DFT results

r2SCAN+rVV10 predicts that In4SeS3 (space group P3m1) has a magnetic moment of 0.00 μ_B/atom.
DFT-r2SCAN gives half-Heusler GeIrTa a magnetic moment of 0.00 μ_B/atom.
DFT-r2SCAN gives CoRuScSi (space group F$\bar{4}$3m, #216) a magnetic moment of 0.00 μ_B/atom.
DFT-r2SCAN gives N$_{7}$V$_{6}$ (space group P$\bar{6}$m2, #187) (remark: the magnetic order is undecided) a magnetic moment of 0.07 μ_B/atom.